DFT results

Compound & Symmetry & System & Theory & Remark & Result \\
\hline
1T-CCl2Sc2 & - & - & rVV10 & - & frequency of the lowest Γ-point optical mode (negative values denote imaginary frequencies) 122.8 1/cm \\
Ga4S2SeTe & - & 2D form & B3LYP+D3(BJ)-ATM & doubtful & valence band maximum below the vacuum level 6.02 eV \\
ordered InP0.5As0.5 & R3m & - & r2SCAN meta-GGA & doubtful: it includes the strain energy of another functional's geometry & relative energy vs. the R-3m polymorph -254.5 meV atom⁻¹ \\
HfPtS2Se2 & Pm & +4.5% shear, axes [010] and [100] & PBE+D3(BJ) & - & elastic strain energy 1.951 meV atom⁻¹; shear stress σs 0.650 GPa \\
ordered Hf0.5Ti0.5S3 & - & 2D form, in-plane εxx = εyy = +2% & HSE06 hybrid DFT & - & computed electronic band gap 1.58 eV \\
filled skutterudite Fe4LaP12 & - & under biaxial strain of +1% in the (001) plane & MACE-MPA-0 (machine-learned potential) & - & elastic strain energy 3.404 meV atom⁻¹; mean in-plane stress (negative in compression) 3.786 GPa \\
BGa2Ni6 & P-62m & - & rVV10 & - & DOS at the Fermi level 0.670 states/eV per atom \\
CrCsCuF6 & C2/c & - & PBE+U & - & maximum site-projected spin moment 2.900 μB \\
TaWSe4 & - & sheet & DFT (PBE) & - & enthalpy of formation -0.67 eV per atom \\
SSbScTe2 & R3m & - & optB88-vdW & - & G_VRH 25.50 GPa; E_Hill 63.55 GPa; C11 85.94 GPa; C12 24.70 GPa; C13 24.76 GPa; C33 60.34 GPa \\
Li2Mg & Fd-3m & - & DFT (PBEsol) & without LO-TO splitting & ω_max(Γ) 495 1/cm \\
cubic CdF3K & - & - & DFT (PBE) & - & density 3.888 g cm⁻³; mean nearest-neighbour distance 2.418 Å; a-axis lattice constant 4.466 Å; average distance from the Cd site to its 6 nearest neighbors 2.233 Å \\
Nb2O10TaV & Pm & uniaxially strained by +1.5% along [100] & PBE+D3(BJ) & - & elastic strain energy 1.269 meV atom⁻¹; uniaxial normal stress (compression negative) 2.265 GPa \\
Mo2Re2S5Se3 & Pm & uniaxially strained by -0.8% along [010] & DFT-LDA & - & average DOS within approximately ±0.4 eV of the Fermi level 0.407 states/eV per atom \\
Bi3N8V3 & Pm & uniaxially strained by -1.6% along [100] & DFT (PBE) & - & elastic strain energy 0.878 meV atom⁻¹; uniaxial normal stress (compression negative) -1.052 GPa \\
MnNaO4Ru & P4322 & - & r2SCAN meta-GGA & - & maximum site-projected spin moment 4.470 μB \\